Calculated properties

| crystal | space group | functional | result | measured |
|---|---|---|---|---|
| AgNbO3 | Pm-3m | r2SCAN meta-GGA | mass per unit volume 6.65 g/cm^3; energy above the lowest-energy combination of other phases 45 meV per atom; E_coh per atom 5.62 eV atom⁻¹ | AgNbO3 (phase not stated): density = 6.8 g/cm³ (theoretical (X-ray) density) |
| K3Ba2Bi2H | I-4m2 | r2SCAN meta-GGA | mass per unit volume 4.39 g/cm^3; energy above the lowest-energy combination of other phases 114 meV per atom; E_coh per atom 2.35 eV atom⁻¹ | - |
| LaAu3 | Fm-3m | r2SCAN meta-GGA | mass per unit volume 13.53 g/cm^3; E_coh per atom 4.25 eV atom⁻¹; density of states at the Fermi energy 0.252 per eV per atom | - |
| shandite-type Ni3Pb2Se2 | - | r2SCAN meta-GGA | mass per unit volume 9.39 g/cm^3; energy above the lowest-energy combination of other phases 115 meV per atom; E_coh per atom 3.79 eV atom⁻¹; density of states at the Fermi energy 0.48 per eV per atom | - |
| Lu5Ir2 | C2/c | r2SCAN meta-GGA | mass per unit volume 12.38 g/cm^3; energy above the lowest-energy combination of other phases -13 meV per atom; E_coh per atom 5.88 eV atom⁻¹; density of states at the Fermi energy 0.74 per eV per atom | - |
| WP | I41md | GGA-PBEsol | mass per unit volume 12.49 g/cm^3; density of states at the Fermi energy 0.55 per eV per atom | WP (Pnma): density = 12.365 g/cm³ (X-ray) |
| FeGa2Te4 | I-4 | r²SCAN+rVV10 | mass per unit volume 5.56 g/cm^3; energy above the lowest-energy combination of other phases 32 meV per atom; E_coh per atom 3.27 eV atom⁻¹ | - |
| Nb3Si2 | P4/mbm | r2SCAN meta-GGA | mass per unit volume 7.01 g/cm^3; energy above the lowest-energy combination of other phases 16 meV per atom; E_coh per atom 6.43 eV atom⁻¹; density of states at the Fermi energy 0.66 per eV per atom | - |
| Hg2WO4 | C2/c | r²SCAN+rVV10 | mass per unit volume 9.55 g/cm^3; energy above the lowest-energy combination of other phases 12 meV per atom; E_coh per atom 4.54 eV atom⁻¹ | - |
| LiPbSCl | P4/mmm | r2SCAN meta-GGA | mass per unit volume 4.83 g/cm^3; energy above the lowest-energy combination of other phases 161 meV per atom; E_coh per atom 3.37 eV atom⁻¹ | - |
| WTcSb | F-43m | optB86b-vdW | mass per unit volume 11.68 g/cm^3; energy above the lowest-energy combination of other phases 254 meV per atom; density of states at the Fermi energy 0.16 per eV per atom | - |
| Cs2SiCl6 | Fm-3m | r2SCAN meta-GGA | mass per unit volume 3.10 g/cm^3; energy above the lowest-energy combination of other phases -5 meV per atom; E_coh per atom 3.34 eV atom⁻¹ | - |
| Na2OsO4 | Cmmm | r2SCAN meta-GGA | mass per unit volume 4.96 g/cm^3; energy above the lowest-energy combination of other phases 55 meV per atom; E_coh per atom 4.56 eV atom⁻¹ | - |
| TiPN3 | Cc | r2SCAN meta-GGA | mass per unit volume 3.19 g/cm^3; E_coh per atom 5.46 eV atom⁻¹ | - |
| Y3C3SCl | C2/m | r²SCAN+rVV10 | mass per unit volume 4.30 g/cm^3; energy above the lowest-energy combination of other phases 9 meV per atom; E_coh per atom 6.43 eV atom⁻¹; density of states at the Fermi energy 0.24 per eV per atom | - |
| IrI4F2 | I4/mmm | rev-vdW-DF2 | mass per unit volume 6.33 g/cm^3; energy above the lowest-energy combination of other phases 36 meV per atom; density of states at the Fermi energy 0.42 per eV per atom | - |